First-principles data

LAK ΔSCF on r²SCAN geometries predicts that the metal atom (of those within 4 Å) whose 1s level changes most at an O vacancy (charge +2) in a-In–Ga–Zn–O with cation ratio In:Ga:Zn = 1:1:4 (remark: not checked against measurements; a learned potential made the glass; without the cell's charged background, about 0.2 eV higher per unit of positive charge; some sites include a lasting rearrangement of the glass) has a mean shift in In 3d core-electron binding energy (ΔCEBE) across 6 sites where the atom is indium, measured from that element's average in the defect-free film of 0.44 eV, a minimum In 3d core-level shift (CLS) across 6 In sites, referenced to the mean In binding energy in the defect-free film of 0.23 eV, a XPS binding-energy shift of In 3d from the indium average in the defect-free film (highest value among 6 sites where the probed atom is In) of 0.58 eV, a mean shift in Zn 2p core-electron binding energy (ΔCEBE) across 17 sites where the atom is zinc, measured from that element's average in the defect-free film of 0.71 eV, a minimum Zn 2p core-level shift (CLS) across 17 Zn sites, referenced to the mean Zn binding energy in the defect-free film of -0.14 eV and a XPS binding-energy shift of Zn 2p from the zinc average in the defect-free film (highest value among 17 sites where the probed atom is Zn) of 1.15 eV. r²SCAN+rVV10 gives perovskite BaZrO3 with 1 La for Ba and 1 Li for Ba in 8 formula units (lowest arrangement found, stress-free, space group Pm) (remark: not checked against measurements) a normalised weight w_O at the valence band edge of 0.98, a Zr contribution to the conduction band minimum of 0.85, an O contribution to the conduction band minimum of 0.07 and a Ba contribution to the conduction band minimum of 0.05. r2SCAN predicts that Sb on a lattice site in hexagonal Os (space group P63/mmc) has a q_Bader(Sb) of 0.70 e, a local magnetic moment on Sb of 0 μB, a defect relaxation volume of 5.2 Å^3 and a minimum Sb-Os distance of 2.74 angstrom. HISS predicts that a Ga DB (N_3 back-bonds) with added H near the Si3N4/GaN(1-100) interface (at a depth of 0.6 Å in the GaN from interface 1) (remark: one site in one model; a metastable level in HSE06; a lower structure may be missing; the carrier is trapped on other atoms nearby; the same calculation in HSE06 missed its lab check) has a defect transition level (+1/0) above E_V of GaN of 1.36 eV. HSE06-D3(BJ)//r²SCAN+rVV10 gives the reaction Zr* + 4 F* + Hacac(g) → Zr vacancy + ZrF3(acac)(g) + HF(g) at a top Zr atom (originally bonded to 6 F; already out on the surface, 6.4 Å from its lattice site) on fluorinated monoclinic ZrO2(-111), with 18.0 F per nm² (in a rebuilt form of the surface, 1.33 nm² cell) (remark: r2SCAN+rVV10 missed its lab check on which materials etch; the surface has many rebuilt forms, and lower ones may exist; the surface is metastable, as it has a lower form) an overall reaction energy, normalized per atom removed of 2.23 eV. r²SCAN+rVV10 on rev-vdW-DF2 geometries gives an ordered monolayer of the carboxylic acid C9H18O2 (R-COOH → RCOO* + ½ H2, R = octyl) on theta-TaN(0001) terminated by Ta (surface density 3.84 molecules per nm², 2 in each cell) (remark: this kind of calculation missed its lab check; such changes were mostly too negative; a carboxylate has bent over, and binds through its carbon too) a coating-induced work function change of -2.57 eV. HSE06 ΔSCF on r²SCAN geometries gives a complex of a La dopant on an Al site and a Hf dopant on an Al site in α-Al2O3 (charge +1, atom: O with 3 Al at 1.85 to 2.03 Å and 1 Hf at 2.01 Å, 2.0 Å from the defect) (remark: such values missed their lab check) a ΔE_B(O 1s) relative to the perfect crystal of 0.48 eV. r²SCAN+rVV10 gives the tetragonal (P42/nmc) phase of Hf0.5Zr0.5O2 doped with Lu on 6.25% of cation sites, with 1.56% of the O sites vacant for charge compensation (epitaxially strained to the (111) plane of the polar phase at 0% biaxial strain, in its own lowest-energy orientation, single Hf15Zr15Lu2O63 SQS) (remark: this method missed its lab check) an energy relative to the polar orthorhombic Pca2_1 film of 26.1 meV per formula unit. TASK predicts that interstitial hydrogen near the HfO2/Ge(001) heterointerface (0.2 Å into the amorphous HfO2 from interface 1, the upper (001) face of Ge against HfO2, bonded to 1 O at charge +1, bonded to 1 O at charge -1) (remark: one site in one model; a metastable level in HSE06; includes a wider rearrangement of the stack; the H stays a proton, with its electrons on the stack's own atoms; the same calculation in HSE06 missed its lab check) has a Fermi energy relative to the Ge VBM at which charge states 0 and -1 are equally stable of 0.27 eV. HSE06-D3(BJ)//r²SCAN+rVV10 predicts that the reaction Al-O-H* + Sn(NMe2)4 → Al-O-Sn(NMe2)3* + HNMe2 (next cycle's ligand exchange; following O-H* + AlMe3 → O-AlMe2* + CH4 and then O-AlMe2* + H2O → O-AlMe(OH)* + CH4 and then O-AlMe(OH)* + H2O → O-Al(OH)2* + CH4; the grafted Al is bonded to one O and one OH of the surface) on (101) face of α-cristobalite (SiO2) bearing 4.9 single silanols (≡Si–OH) per square nanometre (computational cell spanning 1.63 nm^2) (remark: not checked against measurements; the starting surface has a lower form) has an E(separated products) − E(separated reactants) of -1.29 eV, a reaction energy from separated reactants to separated products at the most favorable site found of -1.48 eV, a reaction energy ΔE_r before product desorption, referenced to the separated reactants of -1.98 eV and a ΔE for desorption of the volatile product of 0.69 eV. HISS gives an O vacancy near the interface of amorphous HfO2 on monolayer WS2 (6.1 Å into the amorphous HfO2 from interface 2, at a site bonded to 3 Hf) (remark: one site in one model; shallow levels aren't counted; a nearby site is lower; a lower state of another sort isn't counted; a lower structure may be missing) a stable net charge for a Fermi energy anywhere between the band edges of the WS2 monolayer of 2 e. PBEsol gives randomly placed S atoms on Ru sites in Ru (space group P63/mmc) (3.1 per 100 lattice sites) a typical nearest-neighbor distance d(S–S) of 3.73 angstrom, a typical distance d(S–Ru) to the closest Ru atom of 2.34 angstrom and a typical nearest-neighbor distance d(Ru–Ru) of 2.61 angstrom. RPBE//rev-vdW-DF2 predicts that the bond-breaking step that turns adsorbed SiH3OCH(CH3)2 into adsorbed SiH2OCH(CH3)2 plus hydrogen adatom on Si/Ti-terminated Ti5Si3(0001) (remark: not checked against measurements; the program warned about an electronic state) has a ΔE_r (each adsorbed species calculated separately) of -0.95 eV. PBEsol predicts that the band of the umbrella of CH3 bonded to O (2 modes per cell) at the reacting site after the step N-H* + SiPh(OMe)3 → N-SiPh(OMe)2* + MeOH on β-Si3N4(0001) (NH2: 6.0 nm⁻², NH: 6.0 nm⁻²) (slab model with a cell area of 1.5 nm²) (remark: not checked against measurements; the product may have lower forms) has an absolute IR intensity A per cell (E-field perpendicular to the surface) of 4.0 km/mol. r2SCAN predicts that the O interstitial near the interfaces of a HfO2/SiO2/Si(001) gate stack (0.6 Å into the Si from interface 1, the upper (001) face of Si against SiO2, bonded to 2 Si at charge 0) (remark: one site in one model; shallow levels aren't counted; the defect moves or rebonds away from this site) has a thermodynamically stable charge state across the entire band gap of Si of 0.00 e. r2SCAN predicts that Zr (space group P63/mmc) (in shear on (0001) along [2-1-10], other stresses relaxed) has a strain energy at 1.4% shear strain of 0.5 meV atom⁻¹, a strain energy at 3.5% shear strain of 3.0 meV atom⁻¹, a strain energy at 7% shear strain of 11.6 meV atom⁻¹, a strain energy at 10.5% shear strain of 24.8 meV atom⁻¹, a strain energy at 14% shear strain of 41.4 meV atom⁻¹ and a strain energy at 15.8% shear strain of 50.6 meV atom⁻¹.